When Fe31P [Fm-3m] is calculated with r²SCAN, the atomic volume is 11.6 Å³ per atom.
When the (101) surface of Y4C5 [P2/m] is calculated with r²SCAN, the work function Φ is 3.54 eV.
When Cu15Ga4Ge [P4/mmm] is calculated with r²SCAN, the calculated Eg is 0.00 eV.
We ran r2SCAN+rVV10 on LuAl7Si16O48 [P1] and found that its B0 is 62 GPa.